With PBEsol, we obtain for Cd2Hg2S3Te (space group Pmmm) an electronic density of states near the Fermi level (within about 0.2 eV) of 0.259 states/eV per atom.
With r2SCAN, we obtain for CuPt-ordered InGaAs2 (space group R3m) a 50th-percentile optical transition energy of 3.612 eV and an energy relative to the Cmmm phase of -626.0 meV atom⁻¹.